Simulation summary

AsAuHLa (P3m1, trigonal)
functional: DFT-r2SCAN
V/N: 18.8 A^3/atom

Cl8K2O2OsRu (P-1, triclinic)
functional: rev-vdW-DF2
remark: doubtful: it relaxed to a cell whose proportions differ from the given one's by over 8%
V/N: 21.9 A^3/atom

Cu2Ir3Rh2 (Imm2, orthorhombic)
functional: r²SCAN+D3(BJ)
V/N: 13.2 A^3/atom

MnSe4SiTl2 (I-42m, tetragonal)
functional: DFT-PBEsol
remark: not the ground state
V/N: 25.2 A^3/atom

MgPt2Ta (P4/mmm, tetragonal)
functional: DFT-r2SCAN
V/N: 15.8 A^3/atom

FeGa6Y2 (Fm-3m, cubic)
functional: DFT-PBEsol
V/N: 17.4 A^3/atom

Ga2GeSe (I-42d)
functional: mBEEF
V/N: 23.9 A^3/atom

MnNiP (P4/nmm, tetragonal)
functional: PET-OMat-S (machine-learned potential)
V/N: 11.4 A^3/atom

CMn4 (Pm-3m, cubic)
functional: DFT-r2SCAN
V/N: 12.2 A^3/atom

ordered FeSbSe0.25S0.75 (P1, triclinic)
functional: MACE-MPA-0 (machine-learned potential)
V/N: 17.0 A^3/atom

Ni2AgIn2 (P-3m1)
functional: PET-OMat-S (machine-learned potential)
V/N: 17.6 A^3/atom

Co5V4 (I4/mmm, tetragonal)
functional: SevenNet-0 (machine-learned potential)
V/N: 11.4 A^3/atom

La3O3S (R-3, rhombohedral)
functional: DFT-r2SCAN
V/N: 21.0 A^3/atom

CdPb5S6 (C2/m, monoclinic)
functional: DFT (LDA)
V/N: 24.4 A^3/atom

RhCo2Ni (I4/mmm)
functional: DFT-r2SCAN
V/N: 11.8 A^3/atom

CrNi4 (I4/m, tetragonal)
functional: DFT-PBEsol
V/N: 10.4 A^3/atom

TaNb2B4 (Immm)
functional: DFT-r2SCAN
V/N: 10.4 A^3/atom

Co3Cr2Ir3 (Fmmm, orthorhombic)
functional: DFT-PBEsol
remark: doubtful
V/N: 12.0 A^3/atom

As6MoNb3 (Cm, monoclinic)
functional: DFT-r2SCAN
V/N: 18.8 A^3/atom

AlIrMgRh (F-43m, cubic)
functional: DFT-PBEsol
V/N: 13.8 A^3/atom

RhY2Zn6 (P-3m1, trigonal)
functional: DFT-r2SCAN
V/N: 17.4 A^3/atom

Co8Cr3Fe (Cm, monoclinic)
functional: DFT-PBEsol
V/N: 10.1 A^3/atom

TiTa4NbGe3 (R3)
functional: DFT-PBEsol
V/N: 17.5 A^3/atom

HfTa2Zr3GaBi2 (Amm2)
functional: AM05
V/N: 20.9 A^3/atom